Task: estimate the r²SCAN result for a neutral U vacancy in UCu5 [F-43m] (24-atom cell) (remark: doubtful: the cells may be in different spin or electronic states, so their differences needn't come from the stated change).
Answer: net spin moment of the cell 7.084 μB

Task: estimate the PBEsol result for TaTiMoAl8Ni [P3m1, #156].
Answer: volume 15 Å³/atom

Task: estimate the r²SCAN result for Sr9In3O2 [P-3m1, #164].
Answer: lattice constant a 7.484 Å and lattice constant c 9.161 Å

Q: What does r²SCAN give for a neutral O vacancy (next to 1 Ta) in NaBa3Ta2O9 [P-3m1] (45-atom cell, from the pure elements)?
A: The formation energy is -1.0 eV.

Q: What does HSE06+D3(BJ) give for a lead-on-tantalum substitution (PbTa) in 1T-tantalum disulfide (1 in 18) (remark: doubtful: the cells may differ in a second way, such as a distortion that only some of them made, so their differences needn't come from the stated change)?
A: The density of states within about 0.4 eV of the Fermi level is 0.310 states/eV per atom.

Task: estimate the HSE06 result for the (001) surface of FeGeO3 clinopyroxene [C2/c] (7.5 Å film) (remark: doubtful: it includes the strain energy of another functional's geometry).
Answer: surface energy 1.2 J/m2

Task: estimate the r²SCAN result for a neutral titanium vacancy (VTi) (6-fold site) in Ti5Ga3 [C2/c, #15] (32-atom cell).
Answer: density of states within about 0.4 eV of the Fermi level 0.661 states/eV per atom, spin polarisation near the Fermi level -1.28 %, net spin moment of the cell 16.27 μB and largest spin moment on one atom 0.835 μB

Q: What does r2SCAN+D3(BJ) give for a sheet of PtSSe [P-3m1] (4 layers)?
A: The cleavage energy is 0.5 J/m2.